Computed values

Calculations on substitutional Sb on the As site at the Ga-core 90° Shockley partial in gallium(III) arsenide (F-43m) (Burgers vector 1/6⟨112⟩, line along ⟨110⟩, glide plane (111), core structure: glide set, with the double-period reconstruction, one defect per 16.0 Å of line) with r2SCAN yield a Sb nearest-neighbour distance at the dislocation core (q = 0) of 2.63 angstrom, a Loewdin partial charge of the antimony atom at the dislocation core, for overall defect charge 0 of 0.20 e, a separation between the most favourable binding site and the centre of the dislocation core in charge state 0 of 4.2 angstrom and a Voronoi excess volume, before segregation, of its most favourable core site at charge 0 of 8.1 %.